Calculated properties

[HSE06, with r2SCAN's spin-orbit correction] PbCd16Zn15Se32 (I-4m2), light: sun, lifetime: 1, gap: HSE06, bands: semilocal: calculated absorber band gap in the cell = 1.41 eV
[HSE06, with r2SCAN's spin-orbit correction] Sr3Ga2As4 (C2/c), light: sun, lifetime: 1, gap: HSE06, bands: semilocal: calculated absorber band gap in the cell = 1.33 eV